DFT results

When ZrNi6P4 in P-6m2 is calculated with SevenNet-l3i5 (machine-learned potential), the elastic stiffness c44 is 44.90 GPa, the Poisson's ratio νH in the Hill approximation is 0.386, the vL (polycrystal) is 6.199 km/s, the transverse sound velocity vt of the polycrystalline aggregate is 2.673 km/s and the ΘD (elastic) is 392.2 K.
When Ni3Al2Si in P4/mmm is calculated with SevenNet-0 (machine-learned potential), the elastic stiffness c44 is 75.62 GPa, the Poisson's ratio νH in the Hill approximation is 0.416, the vL (polycrystal) is 6.180 km/s, the transverse sound velocity vt of the polycrystalline aggregate is 2.338 km/s and the ΘD (elastic) is 346.1 K.
We ran SevenNet-l3i5 (machine-learned potential) on Pd3 Pt1 Sc2 in R-3m and found that its elastic stiffness c44 is 36.88 GPa, its Poisson's ratio νH in the Hill approximation is 0.389, its vL (polycrystal) is 4.627 km/s, its transverse sound velocity vt of the polycrystalline aggregate is 1.970 km/s and its ΘD (elastic) is 255.0 K.
We ran MACE-MPA-0 (machine-learned potential) on In1 Sn3 in I4/mmm and found that its elastic stiffness c44 is 12.60 GPa and its Poisson's ratio νH in the Hill approximation is 0.428.
When Cl2 I2 K2 Mg1 in I4/mmm is calculated with SevenNet-0 (machine-learned potential), the elastic stiffness c44 is 5.68 GPa, the Poisson's ratio νH in the Hill approximation is 0.304, the vL (polycrystal) is 3.114 km/s, the transverse sound velocity vt of the polycrystalline aggregate is 1.654 km/s and the ΘD (elastic) is 170.9 K.
When Mg2 S5 Te2 Zn5 in R3m is calculated with PET-OMat-S (machine-learned potential), the elastic stiffness c44 is 20.71 GPa, the Poisson's ratio νH in the Hill approximation is 0.308, the vL (polycrystal) is 4.634 km/s, the transverse sound velocity vt of the polycrystalline aggregate is 2.441 km/s and the ΘD (elastic) is 283.2 K.
When As2 Ba1 Sr2 in P-3m1 is calculated with r²SCAN, the elastic stiffness c44 is 26.07 GPa, the maximum zone-centre vibrational frequency of the computational cell is 158.1 cm^-1, the Poisson's ratio νH in the Hill approximation is 0.280, the vL (polycrystal) is 3.595 km/s, the transverse sound velocity vt of the polycrystalline aggregate is 1.987 km/s and the ΘD (elastic) is 198.7 K.
We ran PBEsol on Ba3 La1 O9 Y3 in R3 and found that its elastic stiffness c44 is 32.41 GPa, its maximum zone-centre vibrational frequency of the computational cell is 634.5 cm^-1, its Poisson's ratio νH in the Hill approximation is 0.331, its vL (polycrystal) is 5.340 km/s, its transverse sound velocity vt of the polycrystalline aggregate is 2.684 km/s and its ΘD (elastic) is 346.2 K.
We ran PET-OMat-S (machine-learned potential) on Ag3 Ru1 Sc4 in P4/mmm and found that its elastic stiffness c44 is 43.90 GPa, its Poisson's ratio νH in the Hill approximation is 0.324, its vL (polycrystal) is 4.595 km/s, its transverse sound velocity vt of the polycrystalline aggregate is 2.347 km/s and its ΘD (elastic) is 291.7 K.
We ran MACE-MPA-0+D3(BJ) (machine-learned potential) on Be2Zn3S4Se in I-4m2 and found that its elastic stiffness c44 is 54.49 GPa, its Poisson's ratio νH in the Hill approximation is 0.301, its vL (polycrystal) is 5.819 km/s, its transverse sound velocity vt of the polycrystalline aggregate is 3.104 km/s and its ΘD (elastic) is 394.9 K.
We ran PBEsol on Ga1 Si2 Y2 in P4/mbm and found that its elastic stiffness c44 is 83.77 GPa, its Poisson's ratio νH in the Hill approximation is 0.226, its vL (polycrystal) is 5.532 km/s, its transverse sound velocity vt of the polycrystalline aggregate is 3.291 km/s and its ΘD (elastic) is 400.7 K.
We ran LDA on CuGa4AlTe8 in P-42m and found that its elastic stiffness c44 is 28.45 GPa, its Poisson's ratio νH in the Hill approximation is 0.264, its vL (polycrystal) is 3.483 km/s, its transverse sound velocity vt of the polycrystalline aggregate is 1.973 km/s and its ΘD (elastic) is 212.9 K.